compound & system & method & remark & harmonic vibrational frequency of the guest's 7th highest mode with the glass atoms frozen [cm-1] & harmonic vibrational frequency of the guest's 8th highest mode with the glass atoms frozen [cm-1] & harmonic vibrational frequency of the guest's 9th highest mode with the glass atoms frozen [cm-1] & harmonic vibrational frequency of the guest's 10th highest mode with the glass atoms frozen [cm-1] & harmonic vibrational frequency of the guest's 11th highest mode with the glass atoms frozen [cm-1] & harmonic vibrational frequency of the guest's 12th highest mode with the glass atoms frozen [cm-1] \\
\hline
SiO$_{2}$ with an amorphous structure & one NH3 molecule, at rest in the deepest energy well of a single cell, centered 2.48 Å from the closest atom of the undisturbed matrix, with a closest contact of 2.02 Å between N and Si & r²SCAN+rVV10 & a learned potential made the glass & 770 & 750 & 370 & 230 & 190 & 180 \\